{"compound": "VBaS3", "space_group": "Cc", "method": "r²SCAN", "rms displacement along one axis at 0 K (Ba) [Å]": 0.045, "rms displacement along one axis at 0 K (V) [Å]": 0.043, "rms displacement along one axis at 0 K (S) [Å]": 0.057}
{"compound": "HgAg2GeS4", "space_group": "Pc", "method": "r²SCAN", "rms displacement along one axis at 0 K (Ag) [Å]": 0.058, "rms displacement along one axis at 0 K (Hg) [Å]": 0.049, "rms displacement along one axis at 0 K (Ge) [Å]": 0.043, "rms displacement along one axis at 0 K (S) [Å]": 0.055}
{"compound": "Ti2Y2O5S2", "space_group": "I4/mmm", "method": "r²SCAN", "rms displacement along one axis at 0 K (Y) [Å]": 0.036, "rms displacement along one axis at 0 K (Ti) [Å]": 0.038, "rms displacement along one axis at 0 K (O) [Å]": 0.058, "rms displacement along one axis at 0 K (S) [Å]": 0.048}
{"compound": "RuPtBaO6", "space_group": "P312", "method": "r²SCAN", "rms displacement along one axis at 0 K (Ba) [Å]": 0.040, "rms displacement along one axis at 0 K (Pt) [Å]": 0.029, "rms displacement along one axis at 0 K (Ru) [Å]": 0.033, "rms displacement along one axis at 0 K (O) [Å]": 0.059}
{"compound": "InScZnF6", "space_group": "P312", "method": "r²SCAN", "rms displacement along one axis at 0 K (Zn) [Å]": 0.050, "rms displacement along one axis at 0 K (Sc) [Å]": 0.050, "rms displacement along one axis at 0 K (In) [Å]": 0.059, "rms displacement along one axis at 0 K (F) [Å]": 0.074}
{"compound": "RuAsO4", "space_group": "I41md", "method": "r²SCAN", "rms displacement along one axis at 0 K (Ru) [Å]": 0.028, "rms displacement along one axis at 0 K (As) [Å]": 0.033, "rms displacement along one axis at 0 K (O) [Å]": 0.052}
{"compound": "CdAg2SiTe2Se2", "space_group": "Fmm2", "method": "r2SCAN+rVV10", "rms displacement along one axis at 0 K (Ag) [Å]": 0.057, "rms displacement along one axis at 0 K (Cd) [Å]": 0.051, "rms displacement along one axis at 0 K (Si) [Å]": 0.051, "rms displacement along one axis at 0 K (Te) [Å]": 0.044, "rms displacement along one axis at 0 K (Se) [Å]": 0.048}
{"compound": "EuIrSi3", "space_group": "I4mm", "method": "r²SCAN", "rms displacement along one axis at 0 K (Eu) [Å]": 0.034, "rms displacement along one axis at 0 K (Ir) [Å]": 0.028, "rms displacement along one axis at 0 K (Si) [Å]": 0.051}